DFT results

Calculations on Ni₂TaAl₃ [Cmmm] with HSE06 yield a bulk modulus of 161 GPa. Calculations on SnO2 [Cc] with r²SCAN+D3(BJ) yield a calculated smallest direct gap of 2.867 eV. In experiments on SnO2 (tetragonal, P42/mnm), the band gap is 3.6 eV.